{"formula": "NbS4(11-1) slab", "sg": "No. 15", "case": "3 S termination above S, from the bulk band edges", "xc": "r2SCAN+rVV10", "ionization potential (IP) [eV]": 4.85}
{"formula": "PdTe2O5(100) slab", "sg": "No. 15", "case": "Te termination above 2 O, from the bulk band edges", "xc": "r2SCAN+rVV10", "ionization potential (IP) [eV]": 4.82}
{"formula": "SnCu2BaSeS3(110) slab", "sg": "No. 1", "case": "SeS termination above Cu, from the bulk band edges", "xc": "HSE06", "ionization potential (IP) [eV]": 5.86}
{"formula": "NiCN2(10-10) slab", "sg": "No. 194", "case": "CN2 termination above 2 Ni, from the bulk band edges", "xc": "HSE06", "ionization potential (IP) [eV]": 6.60}